Calculated properties

## BaSrO₄ in Cmmm
DFT-PBEsol results
heat of formation: -1.99 eV per atom

## AgAlO2 in P3m1
MACE-MPA-0+D3(BJ) (machine-learned potential) results
lowest optical-branch frequency at the BZ center (negative for an imaginary mode): -40.21 cm⁻¹

## MgCdSSe in Pmm2, -0.8% biaxial strain parallel to (010)
DFT-HSE06 results
calculated smallest direct gap: 2.609 eV

## BaPtPb₃ in I4mm
MACE-MPA-0 (machine-learned potential) results
heat of formation: -0.44 eV per atom